DFT results

At the r²SCAN level, Sr3Sc2O5Cl2 (space group I4/mmm) shows a volume of 16.6 A^3/atom.